With GGA-PBEsol, we obtain for CoAg (No. 166) an energy of formation of 0.45 eV/atom.
Calculations on TaCu (R-3m) with WC yield a density of states within about 0.2 eV of the Fermi level of 0.764 states/eV per atom and a mean Fermi velocity of 5.397 10⁵ m/s.
With MEAM (force field), we obtain for NiPt (No. 3) (-1.6% uniaxial strain parallel to [001]) a volume of 13.0 Å³/atom.
Calculations on TaNiSi (F-43m) with MACE-MPA-0 (machine-learned potential) yield an energy of formation of -0.36 eV/atom.
With PET-OMat-S (machine-learned potential), we obtain for IrP<sub>3</sub> (iridium triphosphide) (No. 204) (with the lattice vectors of IrAs<sub>3</sub>) a shear modulus (Hill average) of 77.36 GPa, a Young's modulus (Hill average) of 167.8 GPa, an elastic constant C11 of 177.8 GPa, an elastic constant C12 of 12.09 GPa, an elastic constant C44 of 73.91 GPa and a Poisson's ratio (Hill average) of 0.085.
Calculations on ordered Sn<sub>0.75</sub>Si<sub>0.25</sub> (No. 115) (+0.8% uniaxial strain parallel to [110]) with r²SCAN yield a volume of 31.2 Å³/atom.
With PET-OMAD-S+D3(BJ) (machine-learned potential), we obtain for zinc aluminate spinel ((001) biaxial strain, ε<sub>∥</sub> = -2.4%, ε<sub>⊥</sub> = 0) an energy relative to the unstrained cell of 16.05 meV/atom and a mean in-plane stress, positive in tension of -12.13 GPa.
Calculations on ordered Hf<sub>0.5</sub>Zr<sub>0.5</sub>SiO<sub>4</sub> (No. 119) ((001) biaxial strain, ε<sub>∥</sub> = +3%, ε<sub>⊥</sub> = 0) with PBE0@PBE yield a computed band gap of 7.53 eV.